Simulation summary

Formula, Symmetry, Method, Result
cubic Fe4O4(AsO4)3, P-43m, r2SCAN+U, conduction-band density-of-states effective mass 19 m_0; CB effective density of states at 300 K 2.1e+21 cm^-3; energy offset of the next same-spin conduction band 0.00 eV; m_h* (DOS) 26 m_0; valence band effective density of states N_v at 300 K 3.3e+21 cm^-3; separation of the two highest valence bands in the VBM spin channel 0.00 eV
TlGa3Cl8, C2/m, r2SCAN+rVV10, conduction-band density-of-states effective mass 2.1 m_0; CB effective density of states at 300 K 7.9e+19 cm^-3; energy separation between the two lowest conduction bands 0.32 eV; effective mass of holes 4.2 m_0; m_h* (DOS) 7.0 m_0; valence band effective density of states N_v at 300 K 4.6e+20 cm^-3
cubic Ba2AlUS6, Fm-3m, DFT-r2SCAN, conduction-band density-of-states effective mass 5.5 m_0; CB effective density of states at 300 K 3.2e+20 cm^-3; energy offset of the next same-spin conduction band 0.13 eV; effective mass of holes 0.77 m_0; m_h* (DOS) 2.3 m_0; valence band effective density of states N_v at 300 K 8.6e+19 cm^-3
trigonal TlGaUCl6, P-31c, r2SCAN+U, conduction-band density-of-states effective mass 14 m_0; CB effective density of states at 300 K 1.4e+21 cm^-3; energy offset of the next same-spin conduction band 0.00 eV; energy offset to the CBM of the other spin channel 0.91 eV; effective mass of holes 1.5 m_0; m_h* (DOS) 0.90 m_0
BaNi2S3, Cmcm, DFT-r2SCAN, conduction-band density-of-states effective mass 5.8 m_0; CB effective density of states at 300 K 3.5e+20 cm^-3; energy offset of the next same-spin conduction band 0.00 eV; effective mass of holes 1.3 m_0; m_h* (DOS) 1.9 m_0; valence band effective density of states N_v at 300 K 6.7e+19 cm^-3
monoclinic LiPb2BiSe4, P2/m, r2SCAN+rVV10, conduction-band density-of-states effective mass 0.14 m_0; CB effective density of states at 300 K 1.4e+18 cm^-3; energy separation between the two lowest conduction bands 0.54 eV; effective mass of holes 0.58 m_0; m_h* (DOS) 1.3 m_0; valence band effective density of states N_v at 300 K 3.9e+19 cm^-3
monoclinic CdPt(PO4)2, C2/m, DFT-r2SCAN, conduction-band density-of-states effective mass 6.8 m_0; CB effective density of states at 300 K 4.4e+20 cm^-3; energy separation between the two lowest conduction bands 0.64 eV; effective mass of holes 3.7 m_0; m_h* (DOS) 4.9 m_0; valence band effective density of states N_v at 300 K 2.7e+20 cm^-3
monoclinic VF4, C2/c, r2SCAN+U+rVV10, conduction-band density-of-states effective mass 15 m_0; CB effective density of states at 300 K 1.4e+21 cm^-3; energy offset of the next same-spin conduction band 0.00 eV; energy offset to the CBM of the other spin channel 0.77 eV; effective mass of holes 7.9 m_0; m_h* (DOS) 7.4 m_0